Calculated properties

* 3-atom Mo cluster on Mo(110), with half a layer of O in threefold hollows (2×1), lowest energy found, reactions with the surface allowed: r²SCAN+rVV10 (remark: this method missed its lab check; it reacts with the surface, and a lower structure may well be missing) energy released per atom when isolated adatoms aggregate into the cluster (positive if exothermic) 1.27 eV, energy per atom relative to the bulk metal 1.03 eV, mean adsorption energy per atom relative to free atoms (positive = exothermic) 4.96 eV
* Si$_{2}$H$_{6}$* → SiH$_{3}$SiH$_{2}$* + H* on Rh(111) precovered with 4.0 Cl/nm², lateral cell area: 1.01 nm²: rev-vdW-DF2 (remark: the saddle is mainly another motion than the bond's breaking) Si-H bond length in the transition state (breaking bond) 1.57 Å, magnitude of the TS imaginary frequency with the slab atoms held fixed 29 cm-1, net Bader charge of the adsorbate at the transition state 0.11 e, zero-point vibrational energy correction to the forward reaction barrier 0.02 eV
* gaseous Re(OH)2, name: dihydroxorhenium: ωB97M-V//ωB97X-D3(BJ) (remark: a ground state's spin is unsure) cation relaxation energy (E$_{relaxed}$ − E$_{neutral}$ geometry) -0.41 eV, energy change on structural relaxation of the anion after vertical electron attachment -0.55 eV
* H_Ni defect 4.0 Å beneath the Ni/Si-terminated (111) surface of NiSi, axes b < a < c, H sits at the side of the vacancy, whose formation is included: BEEF-vdW on rescaled rev-vdW-DF2 geometries (remark: the same calculation in rev-vdW-DF2 missed its lab check on pure metals) substitution energy (H taken from gaseous ½ H2, Ni returned to ferromagnetic solid Ni) 2.61 eV
* In-Zn-O in the amorphous phase (In:Zn at. ratio 1:1), In atom (neighbours O at 2.03, 2.07, 2.10, 2.22 and 2.35 Å; H at 2.42 Å; nearest metal Zn at 3.18 Å; 2.42 Å from the defect) at interstitial H (charge 0; as H on metal; nearest metals Zn at 1.6 Å, Zn at 1.9 Å, In at 2.4 Å, Zn at 3.1 Å and Zn at 3.2 Å): LAK on r²SCAN geometries (remark: a learned potential made the glass; the structure isn't a minimum in HSE06; this form is never the stable one in HSE06) s-projected atomic spin population (PAW sphere) -0.003 electrons, p-projected spin density integrated over the atomic PAW sphere -0.003 electrons, local d spin magnetization in the PAW sphere 0.002 electrons
* a-InGaZnO (In:Ga:Zn = 1:3:2), Ga atom (bonded to 4 O; 3.72 Å from the defect) at interstitial H (charge -1; as H on metal; nearest metals Zn at 1.7 Å, Zn at 1.7 Å, Ga at 2.8 Å, Ga at 3.0 Å and Ga at 3.4 Å): HSE06 on r²SCAN geometries (remark: such values missed their lab check; a learned potential made the glass; usually not the lowest form at this charge) ⁷¹Ga quadrupole coupling constant (C_Q) -7.1 MHz
* oxygen vacancy near the a-Al$_{2}$O$_{3}$/a-SiO$_{2}$ interface, a-Al$_{2}$O$_{3}$ side, 2.1 Å from interface 2, site with 3 Al nearest neighbors: TASK (remark: one site in one model; the same calculation in HSE06 missed its lab check) U_eff (q = -1) 0.08 eV
* monolayer NbOCl$_{2}$ in the NbOI$_{2}$ structure, in a form with no polar shift, on its own relaxed lattice: r²SCAN (remark: not checked against measurements) E$_{rel}$ (reference: polar structure) 27.16 meV per 8-atom cell